DFT results

With r2SCAN, we obtain for an O atom (bonded to 1 In and 2 Ga; 3.87 Å from the defect) at interstitial H (charge +1; as a hydroxyl; nearest metals In at 2.4 Å, In at 2.4 Å, In at 3.0 Å, Ga at 3.1 Å and Ga at 3.1 Å) in amorphous In-Ga-O with In:Ga = 2:1 (remark: not checked against measurements; a learned potential made the glass; without the cell's charged background, about 0.2 eV higher per unit of positive charge; with the core hole its sign may differ) an initial-state O 1s binding-energy shift (relative to its element's mean in the defect-free film) of 0.38 eV and an initial-state O 1s binding-energy shift (relative to the same atom without the defect) of 0.30 eV.
Calculations on an O atom (bonded to 2 Ga and 1 Zn; 3.84 Å from the defect) at interstitial H (charge -1; as H on metal; nearest metals Ga at 1.5 Å, Ga at 2.5 Å, Ga at 2.8 Å, Ga at 3.0 Å and Ga at 3.1 Å) in amorphous Ga-Zn oxide (Ga:Zn = 2:1) with r2SCAN (remark: not checked against measurements; a learned potential made the glass; usually not the lowest form at this charge; without the cell's charged background, about 0.2 eV higher per unit of positive charge; with the core hole its sign may differ) yield an initial-state O 1s binding-energy shift (relative to its element's mean in the defect-free film) of -0.09 eV and an initial-state O 1s binding-energy shift (relative to the same atom without the defect) of 0.04 eV.
Calculations on an O atom (bonded to 3 Ga; 2.69 Å from the defect) at an O vacancy (charge +2; the missing O was bonded to 4 Ga; nearest metals Ga at 2.1 Å, Ga at 2.2 Å, Ga at 2.3 Å, Ga at 2.5 Å and Ga at 3.4 Å) in amorphous Ga₂O₃ with r2SCAN (remark: not checked against measurements; a learned potential made the glass; without the cell's charged background, about 0.2 eV higher per unit of positive charge; with the core hole its sign may differ) yield an initial-state O 1s binding-energy shift (relative to its element's mean in the defect-free film) of 0.23 eV and an initial-state O 1s binding-energy shift (relative to the same atom without the defect) of 0.51 eV.
With r2SCAN, we obtain for an O atom (bonded to 3 In and 1 Ga; to 3 In and 1 Zn without the defect; 2.94 Å from the defect) at interstitial H (charge -1; as a hydroxyl; nearest metals In at 2.3 Å, Zn at 2.3 Å, Zn at 2.6 Å, In at 2.7 Å and In at 2.8 Å) in amorphous phase of In-Ga-Zn-O with 3:1:1 cation stoichiometry (remark: not checked against measurements; a learned potential made the glass; it may ionize in a larger cell; metals trap two of the electrons, and in HSE06 such forms are almost never as stable as charge +1; without the cell's charged background, about 0.2 eV higher per unit of positive charge; with the core hole its sign may differ) an initial-state O 1s binding-energy shift (relative to its element's mean in the defect-free film) of 0.39 eV and an initial-state O 1s binding-energy shift (relative to the same atom without the defect) of -0.11 eV.